PBEsol run on Sn2STe in P4/mmm, at 1 GPa (remark: without LO-TO splitting) finished: top optical phonon = 121 cm-1
HSE06 run on ZrS₂, sheet, uniaxial strain of +0.75% parallel to the shortest primitive vector finished: theoretical smallest direct gap = 2.478 eV
LDA run on V₂Pt₃SSe₉ in #156, [0001]–[11̄00] shear strain: +2.25% finished: density of states within about 0.4 eV of the Fermi level = 0.494 states/eV per atom, spin polarisation near the Fermi level = 62.62 %, largest spin moment on one atom = 1.497 μB
r2SCAN run on ordered Si₁.₅Ge₀.₅C in #44, (001) biaxial strain, ε = -2% finished: lattice constant a = 3.174 Å, lattice constant b = 9.914 Å, lattice constant c = 4.875 Å, density = 3.917 g/cm³, mean distance to the nearest neighbour = 1.975 Å, shortest distance from Si to its first shell of neighbours = 1.908 Å